Task: estimate the HSE06 hybrid DFT result for Ga2Al3O8 in C2/m.
Answer: bulk modulus B 192 GPa

Task: estimate the GGA-PBEsol result for Sr4Ga2Al in No. 166.
Answer: bulk modulus B 25 GPa

Task: estimate the r2SCAN meta-GGA result for Ga3AlBSb5 in Imm2.
Answer: bulk modulus B 60 GPa

Q: What does GGA-PBEsol give for KBaYWO6 in F-43m?
A: The bulk modulus B is 146 GPa.

Q: What does PET-OMAD-S (machine-learned potential) give for MgGeN2 in No. 166?
A: The bulk modulus B is 193 GPa.

Task: estimate the GGA-PBEsol result for La2Ag2SiZn in No. 156.
Answer: bulk modulus B 71 GPa

Q: What does PET-MAD-S 1.6+D3(BJ) (machine-learned potential) give for AsP5 in No. 8?
A: The bulk modulus B is 24 GPa.

Task: estimate the HSEsol result for KGaSiSeS3 in No. 1.
Answer: bulk modulus B 27 GPa

Q: What does rVV10 give for HRhTe2 in Pmn21?
A: The bulk modulus B is 30 GPa.

Task: estimate the PET-OMAD-S (machine-learned potential) result for CaIrN in P42/mmc (remark: doubtful: it relaxed to a cell whose proportions differ from the given one's by over 8%).
Answer: bulk modulus B 133 GPa

Q: What does GGA-PBEsol give for MgHg5ZnTe7 in R3m?
A: The bulk modulus B is 42 GPa.

Task: estimate the GGA-PBEsol result for Ga2GeTe in I-42d.
Answer: bulk modulus B 52 GPa

Q: What does PET-MAD-S 1.6 (machine-learned potential) give for MgBeZnTe3 in P3m1?
A: The bulk modulus B is 44 GPa.

Task: estimate the B3LYP result for Ta4Rh4Ga2BiSb in I-4.
Answer: bulk modulus B 163 GPa

Q: What does GGA-PBEsol give for LaYSiSe in No. 160?
A: The bulk modulus B is 68 GPa.

Q: What does HSE06 hybrid DFT give for TiNiAs in No. 194?
A: The bulk modulus B is 162 GPa.

Q: What does DFT-LDA give for AgZr2Al in No. 123?
A: The bulk modulus B is 122 GPa.

Q: What does PET-OMat-S (machine-learned potential) give for ScIrCoIn in No. 216?
A: The bulk modulus B is 153 GPa.

Q: What does r2SCAN meta-GGA give for Fe4RuIrAl6 in I4/mmm (remark: doubtful)?
A: The bulk modulus B is 154 GPa.

Q: What does PET-OMat-S (machine-learned potential) give for InGa2Al2As5 in I-4m2?
A: The bulk modulus B is 59 GPa.

Q: What does DFT-LDA give for GePb3 in I-42d?
A: The bulk modulus B is 40 GPa.

Task: estimate the PET-OMAD-S (machine-learned potential) result for Cu2InGaSe4 in No. 82.
Answer: bulk modulus B 63 GPa

Task: estimate the vdW-DF2 result for cubic antiperovskite Ba3SnN.
Answer: bulk modulus B 32 GPa

Task: estimate the GGA-PBEsol result for BaSrPdGa in R3m.
Answer: bulk modulus B 20 GPa

Task: estimate the GGA-PBEsol result for Li2ZnCl2Br2 in No. 65.
Answer: bulk modulus B 27 GPa

Q: What does PET-MAD-S 1.6 (machine-learned potential) give for BaCdGaGe2 in I-4m2 (remark: doubtful: it relaxed to a cell whose proportions differ from the given one's by over 8%)?
A: The bulk modulus B is 49 GPa.

Task: estimate the PET-OMat-S (machine-learned potential) result for BaCa3Pd in No. 107.
Answer: bulk modulus B 18 GPa

Task: estimate the GGA-PBEsol result for CsInTe2 in I-4m2.
Answer: bulk modulus B 23 GPa

Q: What does HSE06 hybrid DFT give for Sc3ZnS in No. 221?
A: The bulk modulus B is 80 GPa.

Q: What does PET-MAD-S 1.6 (machine-learned potential) give for Ag4In3GaO8 in No. 164?
A: The bulk modulus B is 125 GPa.

Task: estimate the PET-OMat-S (machine-learned potential) result for HfZr4TiN6 in No. 99.
Answer: bulk modulus B 242 GPa

Q: What does MACE-MPA-0 (machine-learned potential) give for ZrTa2Ge2Si4 in C222?
A: The bulk modulus B is 193 GPa.